First-principles data

PBEsol run on InCrBF6 (P1, No. 1) finished: a-axis length = 4.809 Å, crystallographic density Dx = 3.287 g/cm³, average nearest-neighbor distance = 1.663 Å, mean bond length at the In site for 2-fold coordination = 2.272 Å
r²SCAN+rVV10 run on ZrPtS3Te (P3m1, No. 156) finished: a-axis length = 3.721 Å, lattice parameter c = 11.50 Å